Relaxed structures from a DFT study of interstitial O at the Sb core of the 30° Shockley partial in GaSb (F-43m)

They can include metastable forms and reference structures, such as a clean host or a free molecule. Learned potentials proposed many of the starting structures, and made any amorphous part.

The defect in the dipole's cell (Ga288OSb288, charge +2), relaxed in r2SCAN:
577
Lattice="23.1983 -21.2788 1.0439 21.9976 21.2788 -0.9209 0 0 17.3492" pbc="T T T"
Sb 13.513 10.183 -0.394
Ga 16.038 11.052 -0.255
Ga 31.077 11.067 -0.314
Sb 18.604 6.638 -0.2
Sb 26.131 6.626 -0.168
Ga 21.114 7.512 -0.167
Ga 28.627 7.504 -0.224
Sb 21.084 10.169 -0.184
Sb 28.593 10.157 -0.232
Ga 23.59 11.046 -0.18
Sb 16.068 13.718 -0.224
Ga 18.589 14.594 -0.154
Ga 26.09 14.588 -0.175
Sb 23.713 3.086 -0.076
Ga 18.676 3.983 -0.124
Ga 26.207 3.972 -0.104
Sb 23.59 13.705 -0.143
Sb 26.116 17.245 -0.095
Sb 18.659 17.255 -0.062
Ga 21.179 18.154 -0.039
Sb 21.343 -0.45 0.084
Ga 16.456 0.449 0.076
Ga 23.833 0.432 0.058
Sb 19.007 -3.988 0.24
Ga 21.502 -3.104 0.203
Sb 14.011 -0.472 0.197
Ga 14.038 -3.137 0.326
Ga 29.072 -3.096 0.268
Sb 34.228 -3.88 0.433
Ga 11.61 -6.821 0.508
Ga 34.211 -6.565 0.533
Sb 11.628 -4.207 0.52
Sb 9.079 -7.58 0.637
Ga 6.604 -3.13 0.761
Ga 36.773 -3.042 0.926
Sb 6.639 -0.455 0.915
Ga 4.204 0.481 1.027
Sb 44.599 -0.458 1.176
Ga 42.122 0.444 1.248
Sb 4.51 3.128 1.26
Ga 7.034 4.013 1.295
Sb 36.938 -0.398 1.413
Sb 7.166 6.667 1.45
Ga 37.319 4.052 1.622
Sb 12.352 3.07 1.734
Sb 37.358 6.69 1.664
Ga 9.708 7.514 1.678
Ga 12.251 11.095 1.749
Sb 34.836 3.214 1.829
Ga 32.364 7.564 1.8
Sb 32.343 10.203 1.826
Ga 14.853 3.988 1.928
Sb 14.809 6.645 1.853
Sb 29.889 6.634 1.935
Sb 17.309 10.179 1.928
Ga 27.34 11.039 1.944
Sb 10.353 -0.658 2.016
Ga 29.953 3.979 2.007
Sb 22.373 6.628 2.011
Ga 17.328 7.52 1.951
Ga 24.875 7.505 2.001
Sb 24.841 10.161 1.986
Ga 19.824 11.054 1.981
Sb 19.839 13.714 2.019
Sb 27.331 13.691 1.976
Ga 22.349 14.597 2.035
Sb 32.525 -0.44 2.132
Sb 19.947 3.092 2.068
Sb 27.467 3.089 2.068
Ga 22.448 3.972 2.079
Sb 22.403 17.257 2.126
Ga 24.91 18.155 2.101
Sb 25.135 -0.452 2.216
Ga 27.629 0.435 2.171
Ga 22.762 -17.265 2.337
Sb 17.609 -0.449 2.305
Ga 20.098 0.442 2.253
Ga 12.705 0.483 2.294
Sb 20.262 -18.169 2.381
Sb 22.835 -14.61 2.429
Ga 25.345 -13.723 2.432
Ga 22.836 -6.642 2.445
Sb 22.775 -3.985 2.378
Ga 17.755 -3.104 2.408
Ga 25.278 -3.106 2.379
Ga 17.852 -13.712 2.497
Sb 17.859 -11.061 2.528
Sb 25.372 -11.064 2.472
Ga 20.356 -10.178 2.477
Ga 27.886 -10.182 2.514
Sb 20.335 -7.523 2.464
Sb 27.88 -7.523 2.493
Ga 15.315 -6.658 2.55
Sb 15.271 -4.001 2.504
Sb 30.356 -3.98 2.479
Ga 32.866 -3.057 2.531
Ga 30.396 -6.64 2.575
Ga 10.335 -3.25 2.624
Sb 32.934 -11.089 2.672
Ga 12.852 -10.221 2.665
Sb 12.836 -7.578 2.699
Sb 35.476 -7.504 2.736
Ga 34.812 0.702 2.668
Ga 7.826 -6.71 2.822
Sb 7.84 -4.066 2.878
Ga 38.007 -6.658 2.977
Ga 8.085 0.467 2.968
Sb 38.065 -3.995 3.069
Ga 40.611 -3.13 3.157
Sb 3.055 -0.455 3.21
Ga 0.58 0.456 3.281
Sb 40.89 -0.475 3.401
Sb 8.313 3.094 3.412
Ga 38.42 0.39 3.514
Sb 38.54 3.081 3.737
Ga 10.849 3.909 3.699
Sb 10.977 6.582 3.871
Ga 36.114 7.556 3.851
Sb 13.513 10.176 3.946
Ga 33.631 4.168 3.988
Sb 33.593 6.775 3.981
Ga 13.502 7.497 3.992
Ga 31.095 11.055 4.019
Sb 16.152 3.084 4.138
Sb 18.596 6.633 4.137
Ga 28.636 7.517 4.109
Sb 28.598 10.169 4.103
Ga 16.034 11.058 4.085
Sb 16.057 13.726 4.118
Sb 31.213 3.089 4.159
Ga 18.665 3.975 4.211
Ga 26.208 3.97 4.231
Sb 26.141 6.627 4.167
Ga 21.108 7.509 4.171
Sb 21.085 10.169 4.152
Ga 23.592 11.05 4.157
Sb 23.604 13.711 4.192
Ga 18.58 14.595 4.19
Ga 26.108 14.597 4.162
Sb 26.162 17.259 4.24
Ga 31.283 0.407 4.311
Sb 23.716 3.089 4.258
Sb 18.64 17.256 4.29
Ga 21.157 18.152 4.306
Sb 28.811 -0.455 4.394
Sb 21.396 -0.449 4.405
Ga 16.287 0.439 4.446
Ga 23.883 0.436 4.378
Sb 23.995 -18.159 4.504
Ga 26.515 -17.258 4.51
Ga 21.513 -3.104 4.537
Ga 19.02 -17.274 4.565
Sb 19.087 -14.616 4.649
Sb 26.594 -14.602 4.605
Ga 21.586 -13.724 4.605
Sb 21.604 -11.066 4.643
Ga 24.11 -10.182 4.637
Sb 24.093 -7.525 4.622
Ga 19.08 -6.647 4.634
Ga 26.604 -6.648 4.647
Sb 19.021 -3.992 4.572
Sb 26.548 -3.992 4.57
Ga 29.056 -3.101 4.611
Sb 13.777 -0.453 4.576
Ga 29.117 -13.718 4.661
Sb 29.157 -11.055 4.696
Ga 16.609 -10.187 4.706
Sb 16.587 -7.537 4.698
Ga 14.002 -3.108 4.663
Sb 14.122 -11.088 4.8
Ga 31.684 -10.18 4.821
Sb 31.699 -7.503 4.768
Sb 34.248 -3.884 4.767
Ga 11.549 -6.65 4.852
Ga 34.22 -6.569 4.867
Sb 11.519 -3.978 4.87
Sb 9.072 -7.574 4.974
Ga 6.676 -3.138 5.096
O 11.382 2.812 5.055
Ga 36.816 -3.085 5.243
Sb 6.928 -0.47 5.201
Ga 34.899 0.696 5.181
Ga 4.426 0.455 5.33
Sb 44.512 -0.458 5.548
Ga 42.031 0.448 5.636
Sb 4.594 3.114 5.617
Ga 7.135 3.99 5.644
Sb 37.183 -0.469 5.698
Sb 7.184 6.651 5.787
Ga 37.344 4.058 5.917
Sb 37.367 6.694 5.998
Ga 9.717 7.497 6.009
Sb 34.876 3.194 6.079
Ga 12.254 11.095 6.087
Sb 14.803 6.634 6.199
Ga 32.356 7.572 6.183
Sb 32.34 10.209 6.184
Ga 14.965 3.98 6.31
Ga 29.943 3.983 6.305
Sb 22.375 6.627 6.346
Sb 29.881 6.638 6.274
Ga 17.324 7.515 6.289
Ga 24.877 7.503 6.333
Sb 17.31 10.175 6.263
Sb 24.839 10.158 6.322
Ga 19.826 11.05 6.317
Ga 27.338 11.032 6.283
Sb 27.325 13.683 6.32
Sb 32.748 -0.383 6.414
Sb 19.946 3.092 6.403
Sb 27.459 3.088 6.407
Ga 22.447 3.971 6.414
Sb 19.845 13.71 6.352
Ga 22.354 14.596 6.367
Ga 24.921 18.159 6.423
Ga 20.127 0.441 6.548
Sb 22.414 17.256 6.451
Sb 17.647 -0.459 6.573
Sb 25.1 -0.455 6.581
Ga 27.579 0.434 6.553
Sb 12.538 2.885 6.616
Sb 20.246 -18.166 6.725
Ga 22.751 -17.263 6.681
Sb 22.77 -3.987 6.72
Ga 17.759 -3.114 6.732
Ga 25.273 -3.108 6.719
Sb 22.83 -14.607 6.769
Ga 17.858 -13.708 6.829
Ga 25.34 -13.715 6.773
Sb 25.373 -11.057 6.809
Ga 20.357 -10.177 6.817
Sb 20.331 -7.523 6.807
Sb 27.89 -7.513 6.829
Ga 22.832 -6.643 6.786
Sb 15.277 -4.017 6.812
Sb 30.379 -3.958 6.809
Sb 17.859 -11.058 6.867
Ga 27.89 -10.175 6.854
Ga 15.323 -6.671 6.867
Ga 30.41 -6.623 6.907
Ga 32.894 -3.019 6.852
Ga 12.681 0.28 6.92
Sb 32.943 -11.102 7.018
Ga 12.851 -10.227 6.966
Sb 12.839 -7.586 6.963
Sb 35.471 -7.504 7.079
Ga 7.819 -6.727 7.167
Ga 10.31 -3.264 7.154
Ga 38 -6.654 7.329
Sb 7.819 -4.087 7.257
Sb 38.045 -3.989 7.437
Ga 40.585 -3.118 7.509
Sb 3.11 -0.449 7.47
Ga 7.969 0.481 7.486
Ga 0.633 0.459 7.557
Sb 10.314 -0.681 7.781
Sb 40.767 -0.454 7.797
Sb 8.403 3.097 7.84
Ga 38.277 0.479 7.95
Sb 38.509 3.138 8.088
Sb 10.983 6.597 8.235
Ga 36.111 7.562 8.185
Ga 33.645 4.007 8.299
Sb 33.627 6.663 8.307
Ga 13.514 7.499 8.345
Sb 13.516 10.178 8.283
Ga 10.943 3.924 8.4
Sb 28.59 10.154 8.442
Ga 16.041 11.052 8.422
Ga 31.074 11.061 8.36
Sb 16.21 3.08 8.532
Sb 31.179 3.118 8.485
Sb 18.606 6.637 8.475
Sb 26.129 6.624 8.506
Ga 21.115 7.512 8.508
Ga 28.625 7.502 8.45
Sb 21.085 10.17 8.491
Ga 23.591 11.047 8.495
Sb 16.069 13.717 8.451
Sb 23.593 13.706 8.531
Ga 18.59 14.594 8.52
Ga 26.093 14.59 8.5
Ga 31.409 0.475 8.556
Sb 23.71 3.086 8.597
Ga 18.705 3.982 8.571
Ga 26.204 3.971 8.569
Sb 26.123 17.248 8.581
Sb 18.659 17.255 8.613
Ga 21.18 18.154 8.635
Sb 28.915 -0.446 8.691
Ga 23.834 0.432 8.731
Sb 24.009 -18.158 8.83
Ga 26.529 -17.26 8.834
Sb 21.344 -0.45 8.756
Ga 16.492 0.436 8.764
Ga 19.014 -17.269 8.911
Sb 26.601 -14.604 8.935
Ga 21.582 -13.723 8.946
Sb 19.007 -3.991 8.913
Sb 26.558 -3.983 8.904
Ga 21.501 -3.104 8.875
Ga 29.07 -3.096 8.94
Sb 14.088 -0.583 8.95
Sb 19.082 -14.611 8.989
Ga 29.126 -13.73 8.998
Sb 21.607 -11.065 8.98
Sb 29.158 -11.064 9.031
Ga 16.596 -10.189 9.043
Ga 24.113 -10.179 8.975
Sb 16.57 -7.537 9.039
Sb 24.101 -7.521 8.958
Ga 19.065 -6.647 8.974
Ga 26.612 -6.641 8.982
Ga 14.065 -3.227 9.032
Sb 14.098 -11.068 9.137
Sb 31.693 -7.502 9.106
Sb 34.227 -3.881 9.107
Ga 31.682 -10.18 9.156
Ga 11.61 -6.839 9.184
Ga 34.211 -6.567 9.207
Sb 11.627 -4.229 9.197
Sb 9.077 -7.587 9.313
Ga 6.613 -3.127 9.44
Ga 36.771 -3.042 9.6
Sb 6.663 -0.448 9.591
Ga 4.224 0.485 9.707
Sb 44.598 -0.457 9.849
Ga 42.121 0.445 9.921
Sb 4.571 3.126 9.961
Ga 7.13 3.993 10.009
Sb 36.935 -0.398 10.087
Sb 7.18 6.655 10.139
Ga 37.315 4.053 10.295
Sb 37.356 6.691 10.338
Ga 9.712 7.513 10.364
Ga 12.255 11.096 10.424
Sb 34.833 3.214 10.502
Sb 14.813 6.634 10.539
Ga 32.363 7.561 10.474
Sb 32.342 10.199 10.501
Sb 12.377 3.034 10.567
Ga 14.882 3.976 10.643
Sb 29.888 6.633 10.61
Ga 17.331 7.516 10.629
Sb 17.31 10.176 10.604
Ga 27.34 11.036 10.619
Sb 10.367 -0.689 10.7
Sb 27.466 3.088 10.741
Ga 29.952 3.977 10.68
Sb 22.375 6.628 10.687
Ga 24.876 7.505 10.676
Sb 24.841 10.16 10.661
Ga 19.824 11.052 10.656
Sb 19.839 13.713 10.694
Sb 27.33 13.688 10.651
Ga 22.349 14.596 10.709
Sb 32.523 -0.439 10.806
Ga 27.628 0.434 10.845
Sb 19.964 3.089 10.759
Ga 22.46 3.973 10.76
Sb 22.403 17.256 10.8
Ga 24.909 18.154 10.774
Sb 25.135 -0.452 10.89
Ga 20.118 0.439 10.935
Ga 22.762 -17.264 11.011
Sb 17.635 -0.455 10.993
Ga 12.736 0.416 10.985
Sb 20.261 -18.168 11.054
Sb 22.835 -14.609 11.103
Ga 25.345 -13.722 11.107
Sb 25.371 -11.063 11.145
Sb 20.333 -7.523 11.138
Ga 22.835 -6.641 11.118
Sb 22.775 -3.985 11.051
Ga 17.766 -3.112 11.088
Ga 25.278 -3.105 11.052
Ga 17.85 -13.71 11.171
Sb 17.857 -11.06 11.202
Ga 20.354 -10.178 11.151
Ga 27.886 -10.183 11.188
Sb 27.879 -7.523 11.166
Ga 15.327 -6.696 11.236
Ga 30.395 -6.637 11.247
Sb 15.297 -4.049 11.205
Sb 30.355 -3.978 11.152
Ga 32.865 -3.056 11.205
Ga 12.851 -10.228 11.342
Ga 10.341 -3.276 11.305
Ga 34.811 0.703 11.342
Sb 32.939 -11.089 11.357
Sb 12.837 -7.588 11.377
Sb 35.477 -7.503 11.411
Ga 7.825 -6.716 11.497
Sb 7.84 -4.073 11.557
Ga 38.008 -6.657 11.652
Sb 38.065 -3.994 11.744
Ga 8.108 0.455 11.662
Ga 40.61 -3.13 11.831
Sb 3.055 -0.455 11.879
Ga 0.58 0.457 11.952
Sb 40.887 -0.475 12.073
Ga 38.418 0.391 12.186
Sb 8.43 3.074 12.175
Sb 38.536 3.082 12.409
Ga 36.114 7.555 12.527
Ga 10.993 3.885 12.621
Sb 10.991 6.577 12.562
Sb 13.514 10.179 12.621
Ga 33.63 4.167 12.663
Sb 33.592 6.774 12.656
Ga 13.511 7.5 12.678
Ga 31.095 11.053 12.694
Sb 16.162 3.085 12.849
Sb 31.212 3.089 12.834
Sb 18.599 6.63 12.815
Sb 26.142 6.627 12.842
Ga 21.109 7.509 12.847
Ga 28.637 7.517 12.784
Sb 21.085 10.168 12.827
Sb 28.598 10.168 12.778
Ga 23.592 11.049 12.832
Ga 16.036 11.058 12.76
Sb 16.057 13.726 12.793
Ga 26.106 14.595 12.836
Sb 23.725 3.088 12.937
Ga 18.674 3.973 12.898
Ga 26.214 3.971 12.908
Sb 23.602 13.709 12.867
Ga 18.58 14.595 12.864
Sb 26.157 17.256 12.913
Ga 31.282 0.407 12.986
Sb 18.638 17.255 12.964
Ga 21.155 18.151 12.978
Sb 21.406 -0.452 13.088
Sb 28.81 -0.454 13.068
Ga 16.299 0.438 13.122
Ga 23.89 0.436 13.056
Sb 23.997 -18.158 13.174
Ga 19.014 -17.272 13.235
Ga 26.519 -17.257 13.179
Sb 26.547 -3.99 13.243
Ga 21.52 -3.107 13.215
Sb 19.085 -14.615 13.322
Sb 26.595 -14.6 13.279
Ga 21.583 -13.722 13.278
Ga 29.119 -13.719 13.34
Sb 21.602 -11.064 13.316
Ga 24.108 -10.18 13.309
Sb 24.092 -7.523 13.296
Ga 19.084 -6.65 13.312
Ga 26.602 -6.646 13.319
Sb 19.029 -3.995 13.254
Ga 14.015 -3.136 13.344
Ga 29.055 -3.099 13.284
Sb 13.8 -0.485 13.26
Sb 29.156 -11.054 13.369
Ga 16.612 -10.196 13.388
Sb 16.594 -7.55 13.388
Sb 31.697 -7.495 13.441
Sb 34.248 -3.881 13.441
Sb 14.122 -11.091 13.478
Ga 31.68 -10.169 13.496
Ga 11.55 -6.657 13.53
Ga 34.219 -6.566 13.541
Sb 9.073 -7.577 13.65
Sb 11.526 -3.988 13.551
Ga 6.669 -3.142 13.771
Ga 36.816 -3.084 13.917
Sb 6.914 -0.475 13.877
Ga 34.898 0.697 13.855
Ga 4.415 0.457 14.001
Sb 44.508 -0.459 14.217
Ga 42.028 0.448 14.306
Sb 4.586 3.116 14.287
Ga 7.129 3.988 14.333
Sb 37.183 -0.467 14.372
Sb 7.186 6.653 14.462
Ga 37.344 4.057 14.591
Sb 37.367 6.693 14.673
Ga 9.716 7.511 14.685
Sb 12.32 3.021 14.849
Sb 34.875 3.194 14.754
Ga 12.253 11.101 14.76
Sb 14.796 6.619 14.877
Sb 29.883 6.639 14.949
Ga 32.357 7.573 14.859
Sb 17.305 10.168 14.938
Sb 32.341 10.21 14.86
Ga 14.845 3.953 14.972
Ga 29.946 3.984 14.982
Sb 22.377 6.627 15.021
Ga 17.317 7.505 14.966
Ga 24.878 7.504 15.008
Sb 24.84 10.159 14.997
Ga 19.821 11.045 14.992
Ga 27.34 11.033 14.958
Sb 19.842 13.706 15.026
Sb 27.326 13.685 14.995
Ga 22.351 14.593 15.041
Sb 32.748 -0.382 15.088
Sb 19.956 3.092 15.083
Sb 27.463 3.089 15.084
Ga 22.455 3.972 15.091
Sb 22.409 17.253 15.125
Ga 24.915 18.156 15.096
Ga 20.127 0.441 15.226
Ga 27.582 0.434 15.23
Ga 22.74 -17.261 15.344
Sb 17.647 -0.456 15.254
Sb 25.103 -0.456 15.26
Sb 20.239 -18.166 15.393
Sb 22.827 -14.605 15.44
Ga 25.336 -13.71 15.444
Sb 22.774 -3.989 15.398
Ga 17.761 -3.111 15.408
Ga 25.275 -3.108 15.396
Ga 17.859 -13.711 15.507
Sb 17.862 -11.062 15.548
Sb 25.37 -11.053 15.48
Ga 20.358 -10.178 15.493
Ga 27.886 -10.169 15.524
Sb 20.333 -7.524 15.485
Sb 27.889 -7.509 15.5
Ga 22.835 -6.644 15.463
Sb 15.28 -4.013 15.501
Sb 30.379 -3.954 15.483
Ga 32.895 -3.018 15.527
Ga 12.573 0.423 15.473
Ga 12.852 -10.226 15.644
Sb 12.841 -7.585 15.643
Ga 15.324 -6.668 15.55
Ga 30.408 -6.618 15.581
Sb 32.939 -11.09 15.687
Sb 35.471 -7.499 15.752
Ga 7.82 -6.724 15.841
Ga 10.308 -3.252 15.825
Sb 7.818 -4.084 15.929
Ga 38 -6.653 16.003
Sb 38.045 -3.988 16.112
Sb 3.099 -0.452 16.139
Ga 40.586 -3.117 16.183
Ga 0.624 0.458 16.227
Ga 7.935 0.486 16.163
Sb 10.287 -0.659 16.439
Sb 40.768 -0.453 16.471
Sb 8.372 3.103 16.527
Ga 38.278 0.479 16.625
Sb 38.51 3.138 16.762
Ga 10.961 3.91 16.894
Sb 10.974 6.593 16.894
Ga 36.113 7.562 16.861
Ga 33.647 4.007 16.976
Sb 33.628 6.663 16.982
Ga 13.5 7.505 17.009
Ga 31.411 0.475 17.232
Sb 16.175 3.087 17.172
Sb 31.181 3.118 17.161
Sb 28.918 -0.445 17.368
Sb 23.987 -18.158 17.492
Ga 26.495 -17.253 17.486
Ga 19.016 -17.271 17.585
Sb 26.595 -14.598 17.603
Ga 21.583 -13.724 17.62
Sb 24.103 -7.522 17.635
Sb 26.56 -3.983 17.58
Sb 19.083 -14.614 17.665
Ga 29.119 -13.717 17.663
Sb 21.609 -11.066 17.656
Sb 29.154 -11.053 17.699
Ga 16.597 -10.187 17.722
Ga 24.114 -10.18 17.651
Sb 16.57 -7.533 17.72
Ga 19.066 -6.645 17.65
Ga 26.613 -6.641 17.657
Sb 14.099 -11.067 17.814
Ga 31.678 -10.171 17.827
Sb 31.692 -7.496 17.778
